{"formula": "InGa4P3Sb2", "sg": "R3m", "xc": "DFT-LDA", "remark": "doubtful: it includes the strain energy of another functional's geometry", "E_f [eV per atom]": -0.19}
{"formula": "Ag2PbSiTe4", "sg": "#121", "xc": "r2SCAN+SOC", "remark": "doubtful: it includes the strain energy of another functional's geometry", "E_f [eV per atom]": -0.14}
{"formula": "NbMo2Cu", "sg": "#123", "xc": "HSE", "E_f [eV per atom]": 0.21}
{"formula": "Al7N2P4As", "sg": "R3m", "xc": "OFR2", "remark": "doubtful: it includes the strain energy of another functional's geometry", "E_f [eV per atom]": -0.61}
{"formula": "CoPd7", "sg": "#225", "xc": "PET-OMat-S (machine-learned potential)", "E_f [eV per atom]": 0.02}
{"formula": "Ti2NbAl3", "sg": "#164", "xc": "DFT-LDA", "E_f [eV per atom]": -0.28}
{"formula": "Ba2Sb2O2Te3", "sg": "#12", "xc": "DFT-LDA", "remark": "doubtful: it includes the strain energy of another functional's geometry", "E_f [eV per atom]": -1.50}
{"formula": "In4P3Te", "sg": "#221", "xc": "SCAN", "E_f [eV per atom]": -0.03}
{"formula": "RuNi2Ge4", "sg": "#166", "xc": "MACE-MPA-0 (machine-learned potential)", "E_f [eV per atom]": -0.17}
{"formula": "In3GaAl2P2As4", "sg": "P1", "xc": "DFT-LDA", "E_f [eV per atom]": -0.34}
{"formula": "AgAuCuZn", "sg": "#47", "xc": "SevenNet-l3i5 (machine-learned potential)", "E_f [eV per atom]": -0.09}
{"formula": "CaCu5", "sg": "#216", "xc": "SOGGA", "E_f [eV per atom]": 0.00}
{"formula": "Ti3Pt2CoAl3", "sg": "#189", "xc": "GGA-PBEsol", "E_f [eV per atom]": -0.79}
{"formula": "IrRhPt10", "sg": "I4/mmm", "xc": "vdW-DF3-opt2", "E_f [eV per atom]": 0.01}
{"formula": "K2MgZrS4", "sg": "#10", "xc": "vdW-DF3-opt1", "E_f [eV per atom]": -1.66}
{"formula": "Nb5WC3N3", "sg": "#156", "xc": "TPSS", "E_f [eV per atom]": -0.80}